Computed values

[r2SCAN+D3(BJ)] ClF (chlorine monofluoride) [P21/c] (remark: without LO-TO splitting): highest optical phonon frequency at Γ = 692 cm-1